SCAN+rVV10 run on yttrium gold gallium oxide (Y4AuGaO) (P21/m), neutral vacant gold site (Va_Au), 28-site supercell finished: density of states within about 0.4 eV of the Fermi level = 0.505 states/eV per atom